First-principles data

## near-interface Si vacancy in an a-SiO<sub>2</sub>/a-InGaZnO<sub>4</sub> stack, 1.8 Å into the a-SiO<sub>2</sub> from interface 1
TASK results
remark: one site in one model; includes a wider rearrangement of the stack; an unsure charge correction; the same calculation in HSE06 missed its lab check
defect level (0/-2) above E<sub>V</sub> of a-InGaZnO<sub>4</sub>: 1.01 eV
defect level (-2/-4) above E<sub>V</sub> of a-InGaZnO<sub>4</sub>: 1.16 eV

## Si on Al's site with added H near the interface of amorphous Al2O3 on amorphous InGaZnO4, 0.9 Å into the amorphous Al2O3 from interface 1
TASK results
remark: one site in one model; a metastable level in HSE06; the passivant doesn't stay bonded at the defect; the same calculation in HSE06 missed its lab check
defect level (+1/0) above E<sub>V</sub> of a-InGaZnO<sub>4</sub>: 0.66 eV